Calculated properties

Compound, Case, Theory, Remark, Fermi-level-independent charge state within the band gap of Si [e]
(110)-oriented Si with a HfO2/SiO2 stack on top, "Si dangling bond (backed by three Si, a centre of the Pb family) with added H near the interface, depth 0.9 Å in the Si, upper (110) face against SiO2, interface 1", DFT (r2SCAN), one site in one model; shallow levels aren't counted; a lower structure may be missing, 0.00
regular bond between two silicon atoms near the Si(001)/Si4O5N2 interface, 0.1 Å into the a-Si4O5N2 from interface 2, HISS, one site in one model; shallow levels aren't counted; a lower state of another sort isn't counted, 0.00